DFT results

1. Al on N's site in a stack of monoclinic HfO2(001) between TiN(111) electrodes, in the electrode's outer plane at interface 1, at a site bonded to 6 Ti, 6.3×10¹³ per cm²: LAK (remark: one site in one model; the defect moves or rebonds away from this site) net atomic charge of Al from Bader analysis 0.48 e
2. Al_Ti in the TiN(001)/a-Al₂O₃/TiN(001) stack with 5.2 excess O per nm², 2.0 Å from the electrode's outer plane at interface 1, at a site bonded to 5 N + 1 O, 8.6×10¹³ per cm²: HSE (remark: one site in one model; the defect moves or rebonds away from this site; includes another atom's leaving its site) net atomic charge of Al from Bader analysis 2.58 e